{"compound": "tetragonal (P42/nmc) HfO2 with Si on 6.25% of the cation sites", "system": "clamped to the polar phase's (001) plane at 0% biaxial strain, in its own lowest orientation, one quasi-random Hf30Si2O64 cell", "method": "r²SCAN+rVV10", "remark": "not checked against measurements; the tetragonal cell is distorted, and is tetragonal only on average", "average ion-clamped dielectric constant ε∞": 4.61}